compound  symmetry  system  functional  remark  result
WMoS3Se  P3m1  neutral V_{Mo} center, 24-site supercell  PBE+D3(BJ)  -  mean outward shift of the defect site's first shell of neighbours -0.001 Å; largest shift of a host atom 0.037 Å
ordered Cd0.25Mg0.75F2  C2/m  -  r2SCAN  -  lattice constant a 9.306 Å; lattice constant b 6.342 Å; lattice constant c 4.794 Å; β of the conventional cell 90.84 °
GeSi4C5  R3m  -  PBEsol  -  volume 10.7 Å³/atom
TaMoN2  P3m1  -  RPBE  doubtful: it includes the strain energy of another functional's geometry  formation energy -0.52 eV/atom
PdNiGeSi  Pmn21  -  PET-OMat-S (machine-learned potential)  -  lowest optical phonon at the zone centre (negative if imaginary) 94.40 cm⁻¹
Al4Sb3As  P-43m  -  B3PW91  -  theoretical band gap 1.87 eV
lanthanum niobate  I41/a  (001)-oriented surface, 5.9 Å thick film  PBE  -  ionization potential 6.82 eV
Cu3Au-type Ni3Pt  -  (111)-oriented surface, 4.2 Å thick film  revPBE  -  density of states within about 0.2 eV of the Fermi level 1.771 states/eV per atom; spin polarisation near the Fermi level -78.10 %; largest spin moment on one atom 0.801 μB
double perovskite LiBa2ReO6  Fm-3m  -  SevenNet-l3i5 (machine-learned potential)  -  formation energy -2.33 eV/atom
tungsten ditelluride  -  2D sheet, +1% in-plane biaxial strain  r2SCAN  -  ionization potential 4.83 eV
BaSr2PbO  P4/mmm  -  PBE+D3(BJ)  -  highest zone-centre vibration of the computed cell 253.1 cm⁻¹; energy of mixing from Ba3PbO and Sr3PbO in the Pm-3m structure 21.96 meV/atom
Hf2Zr3N5  Immm  (010) surface, 4.5 Å film  PBE  doubtful: it includes the strain energy of another functional's geometry  surface energy 1.43 J/m2
Mg8S6SeTe  Cm  -  SCAN  -  volume 24.2 Å³/atom
rock salt cesium chloride  -  (001)-oriented surface, 10.3 Å thick film  r2SCAN+D3(BJ)  -  electron affinity 0.70 eV
TaWS2Se2  P-6m2  Sb_{Se} center, on 1 of 8 sublattice sites  PBE+D3(BJ)  -  substitution energy 2.02 eV
AuBr  P42/ncm  sheet, 4 layers  r2SCAN+D3(BJ)  -  electron affinity 3.56 eV
In4GaSb5  R3m  -  PBE+D3(BJ)  doubtful: it includes the strain energy of another functional's geometry  formation energy -0.03 eV/atom
LuLa  -  (11-20) slab, thickness t ≈ 11 Å  PBEsol  -  density of states within about 0.2 eV of the Fermi level 1.705 states/eV per atom
half-Heusler MnPtSb  -  (110)-oriented surface, 6.6 Å thick film  BLYP  doubtful  density of states within about 0.2 eV of the Fermi level 0.351 states/eV per atom; spin polarisation near the Fermi level 40.91 %
RuO2  P42/mnm  (100) surface, 8.9 Å film  PBEsol  -  surface energy 1.64 J/m2
magnesium orthosilicate  Fd-3m  neutral Mg_{Si} center, 56-atom host supercell, chemical potentials taken from the elemental phases  PBEsol  -  formation energy 6.76 eV
ZrMoS4  P-6m2  neutral S vacancy (next to 3 Mo), 54-atom cell  r2SCAN  -  density of states within about 0.4 eV of the Fermi level 0.223 states/eV per atom
Mg4SnGeSi2N8  P1  -  r2SCAN+D3(BJ)-ATM  -  electron effective mass 0.31 m_e
W2MoSi6  C222  (001)-oriented surface, 19.8 Å thick film  PBE  -  work function 4.25 eV